Simulation summary

Q: What does PBEsol give for the (1 1 0) surface plane of Ag4CuZn5 (#123) (4.2 Å film)?
A: The work function is 4.51 eV.